Calculated properties

compound & case & functional & remark & result \\
\hline
amorphous Si$_{3}$N$_{4}$ (NH$_{2}$: 4.3 nm⁻², NH: 4.3 nm⁻²) & O atom (in C7H6O; bonded to C, and to Si of the surface) of reacted benzaldehyde (inserted into a surface Si-N bond), adsorbate coverage of 0.86 per nm² & PBEsol ΔSCF on r²SCAN+rVV10 geometries & its lab check passed, but had no case like this; one small patch, and a learned potential made the glass; the surface is metastable, as it has a lower form; other products may be lower & BE(O 1s) relative to E$_{vac}$ of the surface prior to adsorption (single-line experimental calibration) 536.56 eV \\
clean NiAl(110) & O atom (in CO; bonded to C) of reacted Cr(CO)6 (split into C5CrO5 (on Al and Ni) and CO (on Ni)), adsorbate coverage of 1.08 per nm² & RPBE ΔSCF on r²SCAN+rVV10 geometries & its lab check passed, but had no case like this; other products may be lower & O 1s BE (vs. E$_{F}$, one-point calibration to experiment) 532.27 eV \\